First-principles data

Formula & Symmetry & Case & Functional & Result \\
\hline
Ni$_3$SrB & Imma, no. 74 & - & HSE06 & calculated band gap 0.00 eV \\
Co2AlSn & P4/mmm & P4/mmm order with 33% unlike pairs & PBEsol & calculated band gap 0.00 eV \\
Cr3Sn & Pm-3n & on the lattice of Mo3Sn & r²SCAN & density of states within about 0.2 eV of the Fermi level 1.429 states/eV per atom; spin polarisation near the Fermi level 68.38 %; largest spin moment on one atom 3.304 μB \\
AlFe$_3$Mn$_2$S$_8$ & R$\bar{3}$m, no. 166 & - & PET-OMat-S (machine-learned potential) & bulk modulus 78 GPa \\